First-principles data

r²SCAN run on Sc3HfN3 [Pm-3m] finished: density ρ = 6.45 g/cm^3, formation energy ΔEcp relative to the most competing phases = 108 meV atom⁻¹, crystal binding energy relative to isolated atoms = 6.46 eV per atom, DOS at EF = 0.40 per eV per atom
r²SCAN run on Ac3Si6N11 [Pmmn] finished: density ρ = 6.36 g/cm^3, formation energy ΔEcp relative to the most competing phases = 8 meV atom⁻¹, crystal binding energy relative to isolated atoms = 6.04 eV per atom
GGA-PBEsol run on cubic Ti₆PdAu [Pm3̄, no. 200] finished: density ρ = 7.76 g/cm^3, formation energy ΔEcp relative to the most competing phases = 2 meV atom⁻¹, DOS at EF = 1.10 per eV per atom
r²SCAN run on orthorhombic GaS [Pnnm, no. 58] finished: density ρ = 3.70 g/cm^3, formation energy ΔEcp relative to the most competing phases = 66 meV atom⁻¹, crystal binding energy relative to isolated atoms = 3.61 eV per atom [measured: GaS (hexagonal, P63/mmc): density 3.75 g/cm³]